DFT results

We ran r²SCAN on the (101) surface of Sc$_3$PtSi$_3$ (scandium platinum silicide) (Pnma) and found that its surface energy γ is 1.46 J/m^2.
When Zn$_2$ScSbO$_6$ (2$\bar{1}$$\bar{1}$6) (R3) is calculated with r²SCAN (remark: may be polar), the surface energy γ is 1.51 J/m^2.
When the (100) surface of Sc2Co3Ga5 (Ibam) is calculated with r²SCAN, the surface energy γ is 1.46 J/m^2.
When La$_3$NS$_3$ (101) (Pnma) is calculated with r²SCAN, the surface energy γ is 0.60 J/m^2.
We ran r²SCAN on Ag$_2$CdGeTe$_2$Se$_2$ (100) (C2) (remark: may be polar) and found that its surface energy γ is 0.68 J/m^2.
When cubic GeTe (311) is calculated with r2SCAN+rVV10, the surface energy γ is 0.42 J/m^2.
When the (100) surface of MgMnCr$_4$O$_8$ (magnesium manganese chromium oxide) (F$\bar{4}$3m) is calculated with r2SCAN+U (remark: may be polar), the surface energy γ is 2.03 J/m^2.
We ran r²SCAN on the (010) surface of Na$_3$HgF$_7$ (sodium mercury fluoride) (P1) (remark: may be polar) and found that its surface energy γ is 0.24 J/m^2.
We ran GGA-PBEsol on the (10$\bar{1}$0) surface of Hf$_3$O (hafnium oxide) (R$\bar{3}$c) and found that its surface energy γ is 2.18 J/m^2.
We ran r2SCAN+rVV10 on the (213) surface of PbZrO4 (I41/a) and found that its surface energy γ is 1.35 J/m^2.
When the (101) surface of Y3HfN4 (C2/m) is calculated with r²SCAN, the surface energy γ is 1.26 J/m^2.
When monoclinic As$_2$Te$_3$ (201) is calculated with r2SCAN+rVV10, the surface energy γ is 0.22 J/m^2.
When melilite-type Sr$_2$ZnGe$_2$OS$_6$ (111) is calculated with r2SCAN+rVV10, the surface energy γ is 0.75 J/m^2.
When the (001) surface of BaIn$_2$As$_2$ (barium indium arsenide) (P2/m) is calculated with r²SCAN, the surface energy γ is 0.43 J/m^2.
We ran r2SCAN+D4 on β-GeSe$_2$ (001) (P2$_1$/c) and found that its surface energy γ is 0.09 J/m^2.
We ran r²SCAN on the (301) surface of Ru-Rh compound Ru$_4$Rh$_5$ (I4/mmm) and found that its surface energy γ is 2.49 J/m^2.
We ran r2SCAN+rVV10 on orthorhombic InS (141) and found that its surface energy γ is 0.84 J/m^2.
When the (001) surface of In$_6$S$_7$ (indium sulfide) (P2$_1$/m) is calculated with r²SCAN, the surface energy γ is 0.24 J/m^2.
When the (10-11) surface of Ni3RhGa4 (R3) (no spin) is calculated with r²SCAN, the surface energy γ is 1.44 J/m^2.
When the (010) surface of MgZnSe$_2$ (magnesium zinc selenide) (Pmn2$_1$) is calculated with r2SCAN+rVV10, the surface energy γ is 0.54 J/m^2.
We ran r²SCAN on the (331) surface of Cs$_2$SnBr$_6$ (cesium tin bromide) (Fm$\bar{3}$m) and found that its surface energy γ is 0.10 J/m^2.
We ran r²SCAN on the (001) surface of Sr-Cd-In compound Sr$_2$Cd$_6$In (Cmcm) and found that its surface energy γ is 0.55 J/m^2.
When the (001) surface of HfTiN2 (P4/mmm) is calculated with r2SCAN+rVV10, the surface energy γ is 1.93 J/m^2.
When the (310) surface of V3Fe (Pm-3n) (no spin) is calculated with GGA-PBEsol, the surface energy γ is 3.38 J/m^2.